Simulation summary

Compound	Space group	Case	Theory	ω at 50% κph accumulation (100 nm grains) [cm-1]	ω at 90% κph accumulation (100 nm grains) [cm-1]
Ba2CrS3	Pnma, orthorhombic	T/K = 300	r²SCAN+rVV10	50	129
ZnNiF4	P-1, triclinic	T/K = 300	r²SCAN+U	67	237
SrMn2(P2O7)2	P-1, triclinic	T/K = 300	r²SCAN+U	90	349
K2Pb(OH)6	R-3, rhombohedral	T/K = 300	DFT-r2SCAN	48	196